First-principles data

crystal & system & theory & mean bond length from Ge to the ligand's O on N [Å] & mean bond length from Ge to the ligand's carbonyl O [Å] & average Ge–O distance to the hydroxo ligands [angstrom] & number of hydrogen bonds donated to outer-sphere water molecules & number of H-bonds accepted from outer-shell waters \\
\hline
aqueous [Ge(C2H4NO2)(OH)3] & trigonal bipyramidal, singlet, ligand bound by 1 O on N and 1 carbonyl O, protonated at amide N; ligand, in any protonation state: acetohydroxamate & B3LYP-D4/C-PCM with 12 explicit outer waters & 1.869 & 2.077 & 1.800 & 4 & 3 \\